Compound, Case, Functional, Remark, Percentage contribution of phosphorus to the conduction band minimum (CBM) [%], Ec(minority spin) − Ec(majority spin) [eV]
HfS2 (P-3m1) with P on 1.04% of the S sites (3.1×10²⁰ cm⁻³), "bulk layered crystal, periodic array of neutral dopants, at the undoped r2SCAN+rVV10 lattice, no spin-orbit coupling", LAK on r2SCAN+rVV10 geometries, not checked against measurements, 0.1, 0.005